Calculated properties

Within rev-vdW-DF2, CH3CH2I* → CH2CH2I* + H* on Ru(0001) precovered with 5.9 CH3/nm² (simulation cell of 1.02 nm² in the surface plane) (remark: this method missed its lab check on clean surfaces' barriers; the saddle is mainly another motion than the bond's breaking; the clean surface's value is doubtful; further bonds break past the saddle; the top lies below the separated reactants or products) is found to have an E_TS(covered) − E_TS(clean), both relative to the gas phase of 0.50 eV.